Calculated properties

At the r2SCAN meta-GGA level, O on C's site next to interstitial H in 3C-SiC [F-43m] (3C polytype, charge +1, C2v symmetry, local vibrational mode: the 2nd highest of 3) shows a harmonic wavenumber ν̃ of 1236 cm^-1, a harmonic frequency calculated in the 90-atom host supercell with one k-point of 1239 cm^-1 and a ¹⁸O-labelled mode wavenumber in the harmonic approximation (label replacing the ¹⁶O of the defect) of 1231 cm^-1.